Computed values

Ga3PAs2 in P3m1 by HSE06@PBE → calculated band gap 1.68 eV
anti-NiAs-type niobium(III) nitride, point defect Ta_Nb, 25% Ta by optB88-vdW → density of states within about 0.4 eV of the Fermi level 0.204 states/eV per atom